Within transition-state theory on rev-vdW-DF2//r2SCAN+rVV10 (no better than guessing on published processes), the initial uptake of MoO2Cl2 after the inhibitor (dimethylamino)trimethylsilane (100 Pa; a full layer wherever it stays) on clean Mo(110) vs. methylated amorphous SiO2 as a proxy for SiOCH, with Si-CH3 and OH densities of 2.8 and 1.4 nm⁻² (P_prec = 10 Pa) (remark: this method missed its lab check on sticking probabilities; first steps on ideal surfaces, not a film's selectivity; one patch of a glass that a learned potential made; the slab may have a lower form; this approach missed its lab check on selectivity; uptake on Mo(110) may be too high) is found to have a log10 of the relative uptake rate on Mo(110) versus SiOCH at 250 °C of 10.9, a log10 of the relative uptake rate on Mo(110) versus SiOCH at 400 °C of 9.4 and a log10 of the relative uptake rate on Mo(110) versus SiOCH at 550 °C of 8.4.